First-principles data

Within HSE06, Ga4TeSe2S (P3m1) is found to have a calculated minimum direct band gap of 1.349 eV.

Within GGA-PBE, NaLiTaNbO6 (R3) (-1.5% biaxial strain in the (11-20) plane) is found to have a c of 13.74 Å, a theoretical density of 5.773 g cm⁻³, a mean nearest-neighbour (NN) spacing of 1.972 Å, a shortest Li–X distance (X in the first shell) of 2.178 Å, a distance from Li to its farthest first-shell neighbor of 2.340 Å and a perpendicular strain ε⊥ along the (11-20) normal of 0.901 %.

Na2H2PCl (Pm) was studied in PBE+SOC (remark: doubtful: it includes the strain energy of another functional's geometry), where its ΔHf equals -0.69 eV atom⁻¹.

Within SevenNet-0 (machine-learned potential), YAlGa6N8 (C2/m) is found to have a lowest Γ-point phonon frequency excluding acoustic modes (imaginary reported as negative) of -224.2 1/cm.